Simulation summary

According to HSE, Zr₂ON₂ (space group C2/m, monoclinic) has a magnetic moment of 0.00 μB/atom. At the GGA-PBEsol level, MoCoB (space group Pnma, orthorhombic) shows a shear modulus of 193 GPa and a Young's modulus of 486 GPa. At the r²SCAN level, Bi₄Ge₅IrO₁₈ (space group Pm, monoclinic) shows a volume of 14.8 Å³/atom. According to r²SCAN, the (210) surface of cubic LaAlO₃ has a surface energy of 1.71 J/m2.